According to HSE06 on r2SCAN geometries, an O atom (bonded to 2 Ga; to 2 Ga and 1 Zn without the defect; 3.78 Å from the defect) at interstitial H (charge -1; as a hydroxyl; nearest metals Ga at 2.4 Å, In at 2.8 Å, In at 2.8 Å, Ga at 2.9 Å and Zn at 2.9 Å) in amorphous InGaZnO4 of low density (5.53 g/cm³) (remark: such values missed their lab check; a learned potential made the glass; it may ionize in a larger cell; metals trap two of the electrons, and in HSE06 such forms are almost never as stable as charge +1; includes a lasting rearrangement of the glass) has a C_Q(¹⁷O) of 5.91 MHz.
At the r2SCAN+rVV10 level, Sc/P co-substituted Pca2₁ HfO$_{2}$ (Sc on 9.38% of cation sites, P on 9.38% of cation sites) (stress-free, one quasi-random Hf26Sc3P3O64 cell) (remark: not checked against measurements) shows a unit-cell parameter a of 5.263 Å, a b of 5.003 Å and a c lattice parameter of 5.055 Å.
According to r2SCAN+rVV10, Si$_{3}$N$_{4}$(10-10) (β phase, clean surface + 0.8 adsorbed HF per nm²) (1.32 nm² cell) (remark: a rebuilt layer, which a real surface needn't reach) has a mean Bader charge before modification of surface N bonded to 1 H of the added atoms of -2.28 e, a mean net atomic charge (Bader) after modification, surface N with 1 added H neighbours of -2.03 e, a mean interatomic distance, prior to modification, along the N–Si back bonds that stay intact, for surface N binding 1 added H of 1.614 Å and a final mean length of surviving N–Si back bonds at surface N coordinated by 1 added H of 1.695 Å.
According to HSE06 hybrid DFT, Sn on Si's site next to a vacancy of Si in diamond cubic Si (Fd-3m) (net spin 2 μB at charge 0 and 1 μB at charge -1) (remark: it has rearranged away from the named sites; the spin is unsure; such barriers missed their lab check, and real ones can be far lower) has a Marcus barrier for conduction-band electron capture by the 0 charge state of 0.81 eV and a Marcus barrier for hole capture in charge state -1 of 2.04 eV.
At the LDA on r2SCAN geometries level, the coherent (111) twin boundary in InAs (F-43m, #216) (a rotation twin, under 3% compressive strain along the plane's normal, counting the work against that constant stress) (remark: not checked against measurements) shows a planar fault energy of 21.0 mJ/m².
According to HSE06 hybrid DFT, O interstitial in 3:1:1 (In:Ga:Zn) amorphous In-Ga-Zn oxide (at a site where it rests at charge 0 as a peroxide ion, with O bonded to Ga at 2.08 Å, In at 2.11 Å, and O bonded to In at 2.18 Å, In at 2.24 Å, In at 2.43 Å) (remark: a learned potential made the glass; not checked against measurements, and a related check on crystals missed; one site in one model) has a (0/−2) level relative to the valence band maximum of 1.39 eV.
According to HSE06 hybrid DFT, V_O defect in amorphous Ga-Zn oxide, Ga/Zn = 1/5 (150-atom sample no. 7, Fermi level at the conduction band minimum, against ½O2) (remark: a learned potential made the glass; not checked against measurements; corrected for the glass's own relaxation) has an E$_{f}$ + E$_{m}$ (lowest formation energy, long-range migration barrier), q = +2 of 3.89 eV.
According to LC-ωPBE-D3(BJ)/SMD//B3LYP-D4, low-k OSG hydrolysis in water with H$_{3}$PO$_{4}$ assisting (cluster Si(OSiH$_{3}$)$_{2}$(CH$_{3}$)-OSiH$_{3}$, Si-O bond broken) (3 further explicit waters, etchant at 1 mol/L, associative path) (remark: this method missed its lab check) has a free energy of the pre-reaction complex with respect to the isolated reactants at 25 °C of 24.7 kJ/mol, a free energy ΔG of the reaction intermediate referenced to infinitely separated reactants (adduct, 25 °C) of 101.0 kJ/mol, a G$_{rel}$ of the second TS (Si–O bond rupture with 2 H transfers, 25 °C, isolated reactants = 0) of 101.6 kJ/mol and a Gibbs free energy of the product complex relative to the separated reactants at 25 °C of 33.9 kJ/mol.